Simulation summary

| Formula | Method | Remark | Energy change on adsorbing an isolated atom on the surface (negative if bound) [eV] |
|---|---|---|---|
| a single Mo adatom on Cu(100) with Mg in a quarter of its top layer | PBEsol | the same calculation in r2SCAN+rVV10 missed its lab check on metal adatoms; the adatom is metastable, as it's lower once it enters or rearranges the surface; the added element's arrangement is assumed | -2.980 |
| single Cu adatom on Ru(0001) with Ir in a quarter of its top layer | RPBE | the same calculation in r2SCAN+rVV10 missed its lab check on metal adatoms; the added element's arrangement is assumed | -2.772 |